Calculated properties

Compound & Symmetry & System & Theory & Remark & Result \\
\hline
CsGdZnTe3 & Cmcm & neutral Gd vacancy, 36-atom cell & DFT-PBEsol & doubtful & net spin magnetization integrated over the cell 32.26 μB; maximum site-projected spin moment 6.929 μB \\
Ni6InSb & No. 187 & neutral nickel vacancy (VNi) (site 1 of 2), supercell of 24 atoms & rMS-RPBEl & - & DOS near E_F (about ±0.4 eV) 0.917 states/eV per atom \\